First-principles data

Compound; Space group; Functional; Birefringence; n; experiment
Li2MgGeTe4; I-4; HSE06, of the electrons alone, at long wavelengths; 0.091; 2.408; -
SrThN2; #166; r²SCANh, of the electrons alone, at long wavelengths; 0.220; 2.542; -
Sr2Al6O11; #58; r²SCAN0, of the electrons alone, at long wavelengths; 0.008; 1.654; -
AgMg2AlTe4; #121; r²SCANh, of the electrons alone, at long wavelengths; 0.043; 2.406; -
weberite Pb2Sb2O7; #46; r²SCANh, of the electrons alone, at long wavelengths; 0.020; 2.168; -
Cs3VF8; #186; r²SCAN+U, of the electrons alone, at long wavelengths; 0.187; 1.613; -
Hf7TiO16; #1; r²SCANh, of the electrons alone, at long wavelengths; 0.058; 2.165; -
Mg4TiN4; #2; r²SCANh, of the electrons alone, at long wavelengths; 0.073; 2.263; -
Al5Sb3Te3; #25; r²SCANh, of the electrons alone, at long wavelengths; 0.009; 2.835; -
Sr6CeO8; Fm-3m; HSE06, of the electrons alone, at long wavelengths; 0.000; 1.807; -
scheelite ZrGeO4; -; PBE0, of the electrons alone, at long wavelengths; 0.052; 2.061; -
ScGaO3; #12; r²SCAN, of the electrons alone, at long wavelengths; 0.088; 1.961; -
BaSmCuS3; #63; r²SCANh, of the electrons alone, at long wavelengths; 0.169; 2.398; -
NaGe2N3; #36; r²SCAN, of the electrons alone, at long wavelengths; 0.088; 2.160; -
AgZn2InS4; #82; HSE06, of the electrons alone, at long wavelengths; 0.005; 2.342; -
wurtzite ZnO; #186; r²SCANh, of the electrons alone, at long wavelengths; 0.014; 1.978; size of the birefringence 0.016 (zincite, at 589 nm, uniaxial positive), refractive index 2.013 (zincite, at 589 nm)
sellaite (MgF2); -; r²SCAN, of the electrons alone, at long wavelengths; 0.012; 1.397; size of the birefringence 0.012 (single crystal, green light, optically positive), refractive index 1.38 (at 500 nm)
LiF; #225; r²SCAN0, of the electrons alone, at long wavelengths; 0.000; 1.392; refractive index 1.394
ZnNi3B4O10; P1; HSE06, on the structure from r²SCAN+U, of the electrons alone, at long wavelengths; 0.106; 1.804; -
AgGa(SO4)2; #12; HSE06, of the electrons alone, at long wavelengths; 0.048; 1.615; -
NaBiTe2; #227; r²SCAN, of the electrons alone, at long wavelengths; 0.000; 3.467; -
Na2NbO2(AsO4); #15; r²SCANh, of the electrons alone, at long wavelengths; 0.152; 1.754; -
Mo2O4(P2O7); #62; r²SCAN+U, of the electrons alone, at long wavelengths; 0.100; 1.788; -
beta-Si3N4; -; HSE06, of the electrons alone, at long wavelengths; 0.023; 1.983; refractive index 2.05 (β, at 589 nm, least principal value)